DFT results

## La2O3, Al migration by the interstitial mechanism, hexagonal, charge +1
DFT (r2SCAN) results
remark: The lowest form's or the saddle's largest moves, in the smaller cell and then in HSE06, add up to over 0.8 Å, so HSE06's value is less sure; this method missed its lab check
migration energy within the (0 0 1) plane: 1.10 eV

## Sc0.5Mn0.5B2 (#191), random solid solution
DFT (r2SCAN) results
mean magnitude of ms(Mn) inside atomic spheres: 3.18 Bohr magnetons

## LiNb3O8 (Cmcm), Li on Nb's site, site 4c at 0 0.26 0.25
r2SCAN with HSE06 band edges results
number of unpaired electrons per defect of charge 0: 2
number of unpaired electrons per defect of charge -1: 1
number of unpaired electrons per defect of charge -2: 0.00
number of unpaired electrons per defect of charge -4: 0.00

## ZnNa2S2 (#72), (1 1 0) facet, outermost layer Na, subsurface S
DFT (r2SCAN) results
vertical relaxation of surface sodium (negative towards the centre of the slab): -0.51 Å

## Hg3MgS4 (#215), (1 1 0) facet, outermost layer a half-occupied layer of Hg2S2, subsurface MgHgS2, from the bulk band edges
hybrid DFT (HSE06) results
EA: 6.13 eV

## Nb3O5 (#9), (1 1 2) facet, outermost layer 5 O, subsurface 6 Nb
DFT (r2SCAN) results
work function Φ: 4.17 eV

## tetragonal strontium hafnate, (1 1 0) facet, outermost layer O, subsurface Hf2O2, from the bulk band edges
DFT (r2SCAN) results
E_vac − E_VBM: 6.07 eV

## MgB2O4 (C2/c), (110) surface, ending in O over B, from the bulk band edges
hybrid DFT (HSE06) results
EA: -0.06 eV

## Cu2LuSi2 (#139), (0 0 1) facet, outermost layer 2 Cu, subsurface Si and, on the other side, outermost layer Si, subsurface Lu
DFT (r2SCAN) results
mean specific surface energy: 1.97 J m⁻²
mean tensile surface stress averaged over in-plane directions: 1.0 N/m

## β-BiFeO3 (Pnma), (100) surface, ending in 2 O over Bi
r2SCAN+U results
vertical relaxation of surface oxygen (negative towards the centre of the slab): -0.20 Å

## Y2SrSi3O10 (#2), vacancy on the strontium sublattice (V_Sr), in the growth limit that most favours this defect
r2SCAN with HSE06 band edges results
formation energy (EF = Eg/2): 0.61 eV

## Mg3N2 (R-3c), (10-11) surface, ending in Mg over N, Mg and N, from the bulk band edges
hybrid DFT (HSE06) results
E_vac − E_VBM: 4.34 eV

## Au2Y7Te2 (#44)
DFT (r2SCAN) results
calculated E_gap with SO coupling: 0.00 eV

## Ca4GeN4 (#14), antisite nitrogen on the germanium sublattice (N_Ge), in the growth limit that most favours this defect
r2SCAN with HSE06 band edges results
formation energy (EF = Eg/2): 3.91 eV

## BaSi2-type strontium digermanide, (1 0 0) facet, outermost layer Sr, subsurface Ge, from the bulk band edges
hybrid DFT (HSE06) results
E_vac − E_VBM: 3.54 eV

## Ba2NdBiO6 (C2/m), (11-1) surface, ending in Ba2O over O, from the bulk band edges
DFT (r2SCAN) results
remark: 4f levels left out
E_vac − E_VBM: 4.33 eV

## Ba4AgAuO6 (Cmcm), Ag vacancy
r2SCAN with HSE06 band edges results
remark: further charges may be stable
zero-phonon line (ZPL) for electron capture at q = 0: 2.45 eV
structural relaxation energy after a defect of charge 0 captures an electron: 0.67 eV
average phonon energy ⟨ħω⟩ for electron trapping at a defect of charge 0: 28 meV
Huang–Rhys factor (lower bound) for electron capture in the 0 charge state: 24.5
classical energy barrier to non-radiative electron capture by the defect in charge state 0: 1.17 eV
Eem (radiative e⁻ capture, initial charge 0): 1.77 eV

## chalcopyrite cadmium germanium arsenide, antimony substituting for germanium (Sb_Ge)
r2SCAN+rVV10 with HSE06 band edges results
(+/0) thermodynamic transition level above the valence band edge: 0.52 eV
(+/0) thermodynamic transition level below the conduction band edge: 0.00 eV

## V8BaO21 (#2), vacancy on the barium sublattice (v_Ba)
r2SCAN with HSE06 band edges results
remark: further charges may be stable
number of unpaired electrons per defect of charge +2: 2
number of unpaired electrons per defect of charge -2: 0.00

## Nb2Ni4O9 (#60), (1 0 1) facet, outermost layer O (out of 5 O), subsurface O, Ni, 4 O (out of 5 O), Nb, Ni, Ni2Nb, 6 O, Ni2Nb, Ni, Nb and 5 O, from the bulk band edges
hybrid DFT (HSE06) results
E_vac − E_VBM: 7.74 eV

## monoclinic zirconium oxide, fluorine–strontium defect pair (F_O–Sr_Zr)
hybrid DFT (HSE06) results
metastable (0/-) thermodynamic transition level above the valence band edge: 0.91 eV
metastable (0/-) thermodynamic transition level below the conduction band edge: 4.30 eV

## Mg4TeSe2S (#115), fluorine substituting for sulfur (F_S), in the growth limit that most favours this defect
r2SCAN+rVV10 with HSE06 band edges results
defect formation energy at the valence band maximum (q = +1): -0.37 eV

## Ba3SrO4 (Cmmm), K on Ba's site, site 2a at 0 0 0
hybrid DFT (HSE06) results
remark: further charges may be stable
(0/-) thermodynamic transition level above the valence band edge: 0.00 eV
(0/-) thermodynamic transition level below the conduction band edge: 3.40 eV

## K2PO3F (Pnma), (100) surface, ending in K over F, from the bulk band edges
DFT (r2SCAN) results
EA: -0.54 eV

## HfO2 (Pca21), Ar migration by the interstitial mechanism, polar orthorhombic, charge 0
hybrid DFT (HSE06) results
migration barrier height along [1 0 0]: 1.58 eV

## paratellurite (tellurium dioxide), interstitial hydrogen atom (H_i)
hybrid DFT (HSE06) results
(+/-) thermodynamic transition level above the valence band edge: 3.04 eV
(+/-) thermodynamic transition level below the conduction band edge: 1.12 eV

## SbAsSe3 (#62), neutral vacancy on the antimony sublattice (V_Sb), antimony-rich environment
r2SCAN+rVV10 results
unrelaxed E_form: 3.07 eV

## ZrSnSeS3 (Pmn21)
r2SCAN+rVV10 results
single-layer thickness (outermost atoms, center to center): 3.07 Å
bulk layer spacing d: 6.02 Å
shortest interlayer contact: 3.62 Å

## Zn3GeF8 (#8), (0 1 0) facet, outermost layer Zn3GeF8, subsurface Zn3GeF8, from the bulk band edges
DFT (r2SCAN) results
E_vac − E_VBM: 7.34 eV

## CuZr6O (#2), (0 1 0) facet, outermost layer a half-occupied layer of O, subsurface Zr
DFT (r2SCAN) results
work function Φ: 3.36 eV

## Gd2(C3H2O6)3·6H2O (#155), (01-12) facet, outermost layer O (out of HO), subsurface C, H (out of HO) and CHO, from the bulk band edges
hybrid DFT (HSE06) results
EA: 2.36 eV

## Al7GaO12 (#148), (10-11) facet, outermost layer 4 O, subsurface GaAl3, from the bulk band edges
DFT (r2SCAN) results
E_vac − E_VBM: 7.27 eV